Computed values

| formula | symmetry | case | method | remark | result |
|---|---|---|---|---|---|
| monoclinic Bi3AsS6 | P21/m | - | r2SCAN+rVV10 | - | mean atomic volume 25.7 Å³/atom |
| cubic CuFeCr4Se8 | F-43m | 600 K | r2SCAN | - | median phonon mean free path for heat conduction 69 nm; median vg of heat-carrying phonons 2.4 km s⁻¹; median relaxation time of heat-carrying phonons 16 ps |
| orthorhombic CrSnO(BO3) | Pnma | 300 K | r2SCAN+U | - | 3rd-order/2nd-order force ratio in percent for thermal displacements with classical statistics 13; percentage contribution of four-phonon processes to the scattering of heat-carrying phonons 4; Wigner coherence term as a percentage of total κL 3 |
| monoclinic BiSbTe3 | P2/m | - | HSE06 with spin–orbit coupling | - | thermoelectric power of the undoped crystal along its least conducting principal axis at room temperature 295 μV/K; thermoelectric power of the undoped crystal along its least conducting principal axis at 600 K 246 μV/K; thermoelectric power of the undoped crystal along its least conducting principal axis at 900 K 206 μV/K |
| RuO(SO4) | C2/c | - | r2SCAN | - | mean vibrational wavenumber of the Ru sublattice 254 cm^-1; mean vibrational wavenumber of the S sublattice 675 cm^-1; mean vibrational wavenumber of the O sublattice 516 cm^-1 |
| Bi2TeS5 | Cmcm | electrons | r2SCAN with spin–orbit coupling | The undoped crystal's own electrons and holes change the coefficient by 10 μV/K or more up to 10¹⁹ per cm³ at 600 K and up to 10¹⁹ at 900 K, and the second set's often at heavier doping and lower temperature too. Those values hang on the gap, and on giving electrons and holes the same relaxation time. r2SCAN usually makes a gap too narrow. HSE06 gives these bands a gap of 0.59 eV | S at carrier concentration 1e+18 cm⁻³ and T = 600 K -286 μV/K; S at carrier concentration 1e+19 cm⁻³ and T = 600 K -315 μV/K; S at carrier concentration 1e+20 cm⁻³ and T = 600 K -143 μV/K; S at carrier concentration 1e+21 cm⁻³ and T = 600 K -19 μV/K |
| monoclinic AgInSeS | Cc | - | r2SCAN+rVV10 and r2SCAN | signs depend on the cell's orientation | piezoelectric strain coefficient d11 -1.3 pC/N; piezoelectric strain coefficient d12 1.3 pC/N; piezoelectric strain coefficient d13 -1.3 pC/N; piezoelectric strain coefficient d15 -18.3 pC/N; piezoelectric strain coefficient d24 19.9 pC/N; piezoelectric strain coefficient d26 13.5 pC/N |
| Sr3MgSi2O8 | C2/c | at 300 K | r2SCAN | - | phonon frequency at 50% of cumulative κ_lat (grain size 100 nm) 91 cm^-1; phonon frequency at 90% of cumulative κ_lat (grain size 100 nm) 330 cm^-1 |
| orthorhombic Rb2Mn3Se4 | Ibam | - | r2SCAN+rVV10 | - | largest phonon frequency in the Brillouin zone 263 cm^-1; maximum ωLO(Γ) 263 cm^-1; ⟨ωph⟩ 131 cm^-1; Debye temperature θD from the average phonon frequency 252 K; width of the largest phonon bandgap 0 cm^-1; vibrational energy at 0 K 24.4 meV atom⁻¹ |
| orthorhombic aluminum monoxycarbide (Al2CO) | Pna21 | 300 K | r2SCAN | - | phonon frequency at 50% of cumulative κ_lat (grain size 100 nm) 193 cm^-1; phonon frequency at 90% of cumulative κ_lat (grain size 100 nm) 352 cm^-1 |
| AuIr5S8 | F-43m | - | r2SCAN | - | magnetic moment 0.14 μB/atom |
| Zr9S2 | I41/amd | at 600 K | r2SCAN | - | median phonon mean free path for heat conduction 29 nm; median vg of heat-carrying phonons 2.8 km s⁻¹; median relaxation time of heat-carrying phonons 9.6 ps |